DFT-PBE predicts that K2AgF4 (potassium tetrafluoroargentate(II)) (space group C2/m, #12) has a shortest interatomic distance involving Ag of 2.065 Å.